tetragonal Mg4AuZn (I422) / r2SCAN / mean imaginary dielectric constant ε₂ due to interband transitions at wavelengths of 800 to 2500 nm 66